Simulation summary

wurtzite GaN (space group P63mc), Al on Ga's site next to interstitial N, charge +3, C3v symmetry, local vibrational mode: the 6th highest of 6, shared by the defect's Al and N, 2-fold degenerate, in a phonon gap / DFT (r2SCAN) / fraction of the mode's kinetic energy localized on the defect's Al atom: 0.45 / fraction of the mode's kinetic energy localized on the defect's N atom: 0.17 / KE(N)/KE(mode) for N at 1.86 Å from defect Al (maximum over 3 such atoms): 0.05 / fraction of the mode's kinetic energy on an N atom 1.86 Å from the defect's Al (2nd largest fraction among 3 such atoms): 0.05 / kinetic energy distribution (KED) fraction for the 3rd most contributing of 3 N atoms located 1.86 Å from the defect Al: 0.05 / fraction of the mode's kinetic energy on one N atom 1.12 Å from the defect N atom: 0.04